First-principles data

[HSE06] monoclinic Ga2O3, complex of calcium on the gallium site and lithium at an interstitial site, charge +1, spin 1/2, on the Ga site with 6 O at a mean 2.00 Å, about C1 symmetry, nucleus: Ca with 6 O at 2.14 to 2.31 Å, part of the defect, 2.31 Å from the atom with the most spin (remark: the isotropic part lacks core polarization): ⁴³Ca Fermi-contact hyperfine constant = 2.08 MHz, anisotropic ⁴³Ca hyperfine constant b (A∥ = a + 2b) = -0.51 MHz
[RPBE] W (Im-3m), ordered alloy with rhenium at a site fraction x = 1/16 on the tungsten sublattice, neutral W15Re cell of symmetry Pm-3m, in tension along [100], other stresses relaxed (remark: not checked against measurements; earlier instabilities weren't tested): ideal tensile strength (first maximum of the true stress) = 26.3 GPa, engineering tensile strain at peak stress = 12.5 %, solute-induced relative change in the host's ideal strength in tension = -4.2 %
[HSE06 on r²SCAN geometries] one Ba interstitial in porous carbon-doped oxide (SiCOH) with a methyl-to-Si ratio of 2/3, charge +2, Fermi level at mid-gap, mean over cells' lowest sites (remark: not checked against measurements; the glass is a bond-switching model): formation energy with μ_Ba set to the energy of an isolated Ba atom = -3.64 eV
[r²SCAN] wurtzite GaN (P63mc), Mn on Ga's site next to Si on Ga's site, charge 0, Cs symmetry, local vibrational mode: the 8th highest of 8, in a phonon gap: angle between the c axis and the displacement of the defect Si atom = 52 °